Computed values

formula, space group, case, theory, remark, ¹¹B Fermi contact term A_iso [MHz], ¹¹B anisotropic hyperfine constant b (A∥ = a + 2b) [MHz], e²qQ/h for ¹¹B [MHz], local spin population from Voronoi analysis [electrons]
BN, "F-43m, cubic", "carbon replacing boron complexed with hydrogen at an interstitial site, charge -1, spin 1/2, about Cs symmetry, nucleus: B with 4 N at 1.49 to 1.59 Å, 2.38 Å from the atom with the most spin", DD-PBE0 on HSE06 geometries, this charge is never the stable one, 5.33, 1.89, -0.95, 0.004